DFT results

Compound; Symmetry; System; Functional; Electron affinity χ [eV]
Ge4Si; C2/m; (100) surface plane, H-passivated thin film, t = 11.5 Å; r2SCAN meta-GGA; 3.44